We ran r2SCAN+rVV10 on bis(cyclopentadienyl)dihydridomolybdenum adsorbed on a full inhibitor layer of acetic acid (bound by AcOH → C2H3O2* + ½ H2; 5.6 per nm²), less one molecule per cell, on clean TiN(100) (surface cell area 1.78 nm²) and found that its shortest adsorbate–surface C–Ti distance (C of the adsorbate, Ti of the surface) is 3.15 Å, its z(Mo, precursor) − z(top heavy atom, undisturbed layer) is 1.0 Å and its net charge of the adsorbed molecule by Bader charge analysis is 0.01 e.